{"formula": "monoclinic CuF3", "sg": "C2/m, #12", "case": "2D slab, 2 layers", "xc": "HISS", "VBM depth below vacuum [eV]": 12.7}
{"formula": "NiHfSc", "case": "(001) slab, about 8 Å thick (on the ordered crystal's own axes), with Ti for the outermost Sc", "xc": "PBEsol", "computed energy gap [eV]": 0.0}
{"formula": "trigonal Pt3TaS4Se4", "sg": "P3m1, #156", "case": "substitutional tellurium impurity at the sulfur site (Te_S) (site 4 of 4), 1 in 12", "xc": "HSE06+D3(BJ)", "substitutional energy [eV]": 1.1}
{"formula": "YScCu2O2Se2", "sg": "P4mm", "case": "La substituting for Y, 1 in 4", "xc": "PET-OMat-S (machine-learned potential)", "substitutional energy [eV]": 0.0}